First-principles data

According to r2SCAN+rVV10, amorphous Si49C40H11 at 2.428 g/cm³ (remark: a learned potential made the glass) has a 300 K min. thermal conductivity (Cahill-Pohl) of 1.5 W/(m·K), a Cahill-Pohl minimum thermal conductivity at high temperature of 2.1 W/(m·K), a longitudinal acoustic velocity of 9.11 km s⁻¹ and a transverse sound velocity v_t of 5.82 km s⁻¹.
At the r2SCAN+rVV10 level, 73TiO2-27HfO2 glass (mol%) (remark: a learned potential made the glass) shows a 300 K min. thermal conductivity (Cahill-Pohl) of 1.1 W/(m·K), a Cahill-Pohl minimum thermal conductivity at high temperature of 1.2 W/(m·K), a longitudinal acoustic velocity of 5.45 km s⁻¹ and a transverse sound velocity v_t of 2.98 km s⁻¹.
At the r2SCAN+rVV10 level, 85.1TiO2-6.4Nb2O5-8.5PbO glass (mol%) (remark: a learned potential made the glass) shows a 300 K min. thermal conductivity (Cahill-Pohl) of 1.1 W/(m·K), a Cahill-Pohl minimum thermal conductivity at high temperature of 1.2 W/(m·K), a longitudinal acoustic velocity of 5.58 km s⁻¹ and a transverse sound velocity v_t of 2.98 km s⁻¹.
At the r2SCAN+rVV10 level, Sc40O60 glass (remark: a learned potential made the glass) shows a 300 K min. thermal conductivity (Cahill-Pohl) of 1.2 W/(m·K), a Cahill-Pohl minimum thermal conductivity at high temperature of 1.5 W/(m·K), a longitudinal acoustic velocity of 7.16 km s⁻¹ and a transverse sound velocity v_t of 3.74 km s⁻¹.
According to r2SCAN+rVV10, amorphous Zn50Ge26Si24 oxide (remark: a learned potential made the glass) has a 300 K min. thermal conductivity (Cahill-Pohl) of 0.95 W/(m·K), a Cahill-Pohl minimum thermal conductivity at high temperature of 1.1 W/(m·K), a longitudinal acoustic velocity of 5.06 km s⁻¹ and a transverse sound velocity v_t of 2.62 km s⁻¹.
According to r2SCAN+rVV10, amorphous Sb20Te80 (remark: a learned potential made the glass; its conductivities tend to be high) has a 300 K min. thermal conductivity (Cahill-Pohl) of 0.23 W/(m·K), a Cahill-Pohl minimum thermal conductivity at high temperature of 0.23 W/(m·K), a longitudinal acoustic velocity of 2.19 km s⁻¹ and a transverse sound velocity v_t of 1.13 km s⁻¹.
At the r2SCAN+rVV10 level, amorphous Ge23Sb23Te54 (remark: a learned potential made the glass; its conductivities tend to be high) shows a 300 K min. thermal conductivity (Cahill-Pohl) of 0.26 W/(m·K), a Cahill-Pohl minimum thermal conductivity at high temperature of 0.27 W/(m·K), a longitudinal acoustic velocity of 2.36 km s⁻¹ and a transverse sound velocity v_t of 1.28 km s⁻¹.
According to r2SCAN+rVV10, amorphous Al52Lu21Hf18Si9 oxide (remark: a learned potential made the glass) has a 300 K min. thermal conductivity (Cahill-Pohl) of 1.0 W/(m·K), a Cahill-Pohl minimum thermal conductivity at high temperature of 1.2 W/(m·K), a longitudinal acoustic velocity of 5.49 km s⁻¹ and a transverse sound velocity v_t of 2.94 km s⁻¹.